Within PBEsol (partly with r2SCAN force constants) + T-matrix and Boltzmann transport, Al on Si's site in 3C-SiC in F-43m (charge -1, no free-carrier scattering, 1e20 defects/cm³) (remark: the same calculation in r2SCAN missed its lab check on dopants that give free carriers) is found to have a lattice thermal conductivity at 300 K with defect scattering from the mass difference only of 482 W/m·K.